DFT results

## CoU2S5 [No. 15]
DFT (r2SCAN) results
total DOS at the Fermi energy calculated with SOC: 0.25 per eV per atom

## UNi4P2 [P42/mnm]
DFT (r2SCAN) results
total DOS at the Fermi energy calculated with SOC: 0.77 per eV per atom

## La2SnBi5 [Cmmm]
r²SCAN+rVV10 results
total DOS at the Fermi energy calculated with SOC: 0.64 per eV per atom

## CrPd6Au [No. 123]
DFT (r2SCAN) results
total DOS at the Fermi energy calculated with SOC: 1.24 per eV per atom